DFT results

Ta6Ru5Pt (Immm, No. 71)
functional: r²SCAN
calculated SOC-corrected band gap: 0.00 eV

Sc5Ni4Rh (P4/mmm)
functional: r²SCAN
ε′(633 nm): -2.1
imaginary permittivity ε″ at 633 nm: 7.2